BEEF-vdW run on antiperovskite Sr3SnO (Pm-3m), arsenic atom occupying a tin lattice site, 1 in 7 (remark: doubtful: it includes the strain energy of another functional's geometry) finished: substitution energy = -0.05 eV
DFT (PBEsol) run on MgCdZn2Se4 (Cm) finished: mean electron effective mass = 0.10 electron masses
HSE06 hybrid DFT run on Li4Ge2S3O3 (P1) finished: volume = 14.6 Å³ per atom
DFT (PBEsol) run on SrZn2Al5 (Immm), cadmium atom occupying an aluminum lattice site (7-fold site), 1 in 20 finished: substitution energy = -0.05 eV
WC run on AuAg4CuSn4 (Pm) finished: density of states within about 0.4 eV of the Fermi level = 0.328 states/eV per atom
HSE06 hybrid DFT run on AgCdGaTe3(010) surface (Cm), 8.9 Å film finished: calculated smallest direct gap = 2.112 eV
DFT-LDA run on ZrCoSi(001) surface (Pnma), 10.6 Å film finished: density of states within about 0.2 eV of the Fermi level = 0.883 states/eV per atom
DFT (PBEsol) run on BaBi3(311) surface (Pm-3m), 6.1 Å film finished: surface energy = 0.47 J/m²
GAM run on Y3IrO(100) surface (Cmcm), 7.3 Å film (remark: doubtful: it includes the strain energy of another functional's geometry) finished: surface energy = 1.15 J/m²
r2SCAN+rVV10 run on ZrS2 (zirconium disulfide) (P6_3mc), antimony atom occupying a zirconium lattice site, 1 in 8 finished: substitution energy = 5.12 eV
HSE06 hybrid DFT run on BaCaZnTe3 (Cmcm), neutral Te vacancy (6-fold site), 36-atom cell finished: calculated widest gap near the Fermi level = 1.959 eV, calculated gap between filled and empty levels = 1.959 eV
PET-OMAD-S (machine-learned potential) run on Ta2NbWC4 (P4mm) finished: lowest optical phonon at the zone centre (negative if imaginary) = 45.64 cm⁻¹
DFT (PBEsol) run on MnCoGa(110) surface (I4mm), 10.4 Å film finished: density of states within about 0.2 eV of the Fermi level = 0.486 states/eV per atom, spin polarisation near the Fermi level = 26.78 %, largest spin moment on one atom = 3.314 μB
DFT (PBEsol) run on Ba6GaSb2 (P31m), neutral B interstitial, 27-atom cell, from the pure elements finished: formation energy = 1.04 eV
r2SCAN+rVV10 run on wurtzite-stannite Cu2MnSiSe4 finished: largest spin moment on one atom = 4.388 μB
HSE06 hybrid DFT run on PdGeSe3 (C2/m) finished: calculated band gap = 1.64 eV
HSE06 hybrid DFT run on CaGa2Al (Pnma) finished: density of states within about 0.4 eV of the Fermi level = 0.230 states/eV per atom
HSE12s run on Hf3ZrS5Te3 (Pm) finished: calculated gap between filled and empty levels = 0.000 eV
HSE06 hybrid DFT run on CuSiAsS(11-20) surface (R3m), 9.4 Å film finished: ionization potential = 5.70 eV
DFT-LDA run on CaSi3 (I4/mmm), bismuth atom occupying a silicon lattice site (site 2 of 2), 1 in 48 finished: density of states within about 0.4 eV of the Fermi level = 0.333 states/eV per atom
DFT (PBEsol) run on Cd3Hg2S4Te (Imm2), neutral tellurium antisite on the mercury site (next to 4 S), 30-atom cell finished: net spin moment of the cell = 1.996 μB, largest spin moment on one atom = 0.610 μB
HSE06 hybrid DFT run on BaCaMg2P2H2 (Imma) finished: energy of mixing from BaMgPH and CaMgPH in the P4/nmm structure = 11.90 meV/atom
r2SCAN meta-GGA run on BaMg2AgIn (Fmm2) finished: density of states within about 0.4 eV of the Fermi level = 0.684 states/eV per atom
OFR2 run on La2Zn2AsSbO2 (P4mm), aluminum atom occupying a zinc lattice site, 1 in 8 finished: calculated gap between filled and empty levels = 0.000 eV
r2SCAN meta-GGA run on Ca2Pt3CuGa4 (P-4m2), sodium atom occupying a calcium lattice site, 1 in 8 finished: density of states within about 0.4 eV of the Fermi level = 0.424 states/eV per atom
DFT (PBEsol) run on In2Se (indium(I) selenide) (C2/m), (100) surface, 9.1 Å film finished: surface energy = 0.37 J/m²
r2SCAN meta-GGA run on ε-Fe5Al8, ruthenium atom occupying an iron lattice site (13-fold site), 1 in 10 finished: lattice constant a = 8.819 Å, mean distance from the doped site to its 13 nearest neighbours = 2.700 Å, change in volume per atom = 1.530 %
HSE06 hybrid DFT run on CsKPdH2(110) surface (I4mm), 12.0 Å film finished: distance between the film's outermost nuclei = 9.940 Å, shortest distance between two atoms = 1.684 Å
HSE06 hybrid DFT run on Sc6Sb3AsSe2(010) surface (C2/m), 5.9 Å film (remark: doubtful: it includes the strain energy of another functional's geometry) finished: surface energy = 1.00 J/m²
r2SCAN meta-GGA run on Cu2HgSnS4(110) surface (Pmn2_1), 10.1 Å film finished: mean distance to the nearest neighbour = 2.295 Å, distance between the film's outermost nuclei = 9.464 Å, shortest distance between two atoms = 2.197 Å
DFT (PBEsol) run on La2TaNbO8 (C2) finished: volume = 13.5 Å³ per atom
rMGGAC run on IrPTe, (100) film, about 10 Å thick (on the ordered crystal's own axes), with Se for the outermost Te finished: density of states within about 0.2 eV of the Fermi level = 0.303 states/eV per atom